## Y4SnN3 [P6_3/mmc]
r2SCAN results
atomic volume: 17.7 Å^3/atom

## CaZn5 [P6/mmm]
r²SCAN with the coupling to phonons results
linear specific heat coefficient at the r2SCAN level: 6.25 mJ/(mol K²)

## AgCuHgGeTe4 [I-4], (102) surface
r2SCAN results
specific surface energy: 0.30 J/m²

## monoclinic Gd2Mo3O12
r²SCAN+U results
remark: the magnetic order is undecided
maximum local magnetic moment: 6.88 Bohr magnetons
net magnetization: 0.70 T
magnetic energy difference ΔE = E_other − E_FM (lowest-energy other order): 0.0 meV per magnetic atom

## AgAlGeTe4 [I-4]
r²SCAN+rVV10 results
elastic shear modulus: 18 GPa
modulus of elasticity: 46 GPa

## (01-18) VFe6Ge surface [R-3m]
r2SCAN results
workfunction: 4.74 eV

## ordered Cu3Ta0.5Nb0.5Te4 [P-4m2]
r²SCAN+rVV10 results
calculated electronic band gap: 1.11 eV

## CoNi3Si8 [Pm-3m], (111) surface, no spin
r2SCAN results
workfunction: 4.83 eV